1. monoclinic Ca4Al2Si2O11 (C2): r²SCAN κL along the highest-κ direction at room temperature (r2SCAN, BTE) 3.83 W/(m·K), lattice thermal conductivity enhancement on isotopic purification at room temperature (r2SCAN) 0.25 %